DFT results

- Mg3ZnCd2S3Se3 (Cm): r2SCAN meta-GGA mean atomic volume 24.6 Å³ per atom
- ordered Mg0.5Zn0.5O (Cmmm, no. 65), -0.8% biaxial strain parallel to (001): rigid-ion Morse (force field) lowest zone-center optical phonon frequency (negative if imaginary) 61.07 cm^-1
- ordered MoS0.25Se0.25Te1.5 (P3m1, no. 156), -1.6% biaxial strain parallel to (0001): DFT-LDA energy relative to the unstrained structure 7.344 meV/atom, mean in-plane normal stress in the tension-positive convention -3.220 GPa
- ordered Sn1.5Ge1.5As4 (R-3m, no. 166), at a pressure of 1 GPa: DFT (PBE) mean atomic volume 25.0 Å³ per atom
- Ni3Pt3Fe2 (Pmm2, no. 25), +2.4% biaxial strain parallel to (001): EAM (force field) energy relative to the unstrained structure 10.77 meV/atom, mean in-plane normal stress in the tension-positive convention 5.867 GPa
- SnS, sheet, +0.8% uniaxial strain along a shortest lattice vector: PET-OMat-S (machine-learned potential) (remark: without LO-TO splitting) highest-frequency Γ mode without LO–TO splitting 295 cm^-1
- Al4N3P (Pm, no. 6), +1.5% (001) biaxial strain, out-of-plane dimension fixed: DFT (PBE) energy relative to the unstrained structure 5.862 meV/atom, mean in-plane normal stress in the tension-positive convention 4.872 GPa
- HfS3, 2D sheet: DFT (PBEsol) IP 5.85 eV
- Al3In3PAs5 (P3m1, no. 156), +3% biaxial strain parallel to (0001): r2SCAN meta-GGA direction-averaged hole mass mh (harmonic mean) 0.185 mₑ
- Sr2NaSiI (P4mm, no. 99), +1% [001] uniaxial strain: DFT (PBEsol) a 6.075 Å, c 5.745 Å, density 2.766 g cm⁻³, mean NN distance 3.027 Å, shortest Sr–X distance (X in the first shell) 3.060 Å, distance from strontium to the furthest atom in its first coordination sphere 3.413 Å
- HfTiSe2Te2, sheet: DFT (PBE) (remark: doubtful) DOS within ~0.2 eV of EF 0.283 states/eV per atom
- Fe2BiTiO6 (R3, no. 146): MACE-MPA-0 (machine-learned potential) elastic modulus C44 20.99 GPa, Voigt-Reuss-Hill Poisson ratio ν_VRH 0.379, longitudinal acoustic velocity (polycrystalline average) 5.136 km s⁻¹, S-wave velocity of the polycrystalline material 2.265 km s⁻¹, elastic Debye temperature θD 330.6 K
- beta-LiAl (Fd-3m), -2% biaxial strain in the (111) plane: DFT (PBEsol) mean atomic volume 15.2 Å³ per atom
- WSe2, 2D sheet: MACE-MPA-0+D3(BJ) (machine-learned potential) average in-plane Young's modulus of the sheet 120.4 N/m
- SnCsBrI2 perovskite (P4/mmm, no. 123), -0.75% biaxial strain parallel to (001): r2SCAN meta-GGA mean atomic volume 45.1 Å³ per atom
- TiFeRbO4 (Imm2, no. 44): PBE+U maximum local spin moment 4.180 μB
- NaCrSe2 (R-3m): DFT (PBE) a 3.775 Å, c 20.46 Å, density 4.594 g cm⁻³, mean NN distance 2.675 Å; vs lab value: a = 3.708 Å (α-NaFeO2 type, hexagonal axes)
- ordered KCl0.6Br0.4 (R-3m, no. 166), applied [0001]–[11-20] shear of +2.4%: DFT (PBEsol) calculated VBM–CBM gap 4.50 eV
- SnGeTe4 (Cmc21): DFT-LDA mean atomic volume 28.7 Å³ per atom
- ordered In0.75Ga0.25N (Pm, no. 6): GFN1-xTB (tight binding) elastic Debye temperature θD 309.3 K
- GeZnO2 (P3m1, no. 156): r2SCAN meta-GGA (remark: doubtful: the gap is so narrow that the bands may be inverted) direction-averaged hole mass mh (harmonic mean) 0.842 mₑ
- CrLi3S4 (P-43m, no. 215): DFT (PBEsol) ΔEf -0.91 eV/atom
- MgNa2Se2 (Ibam, no. 72), -2.4% [001] uniaxial strain: PBE0 calculated VBM–CBM gap 3.82 eV
- orthorhombic SiS2 (Ibam, no. 72), -2.25% [010] uniaxial strain: PBE+D3 electron band mass 0.95 mₑ